[r2SCAN] Sr2NiAgSi6 in Amm2: mean distance from Ni to its 5 nearest neighbours = 2.311 Å
[HSE06] NiCuGe₃O₈ in Cm, #8: mean distance from Ni to its 5 nearest neighbours = 2.045 Å, mean distance from Cu to its 5 nearest neighbours = 2.040 Å